First-principles data

| compound | space group | functional | polycrystalline longitudinal sound velocity [km/s] | speed of sound (shear waves, polycrystal) [km/s] | Debye temperature (elastic) [K] |
|---|---|---|---|---|---|
| Ca6N2BiSb | Fm-3m | DFT-PBE | 5.317 | 3.363 | 384.8 |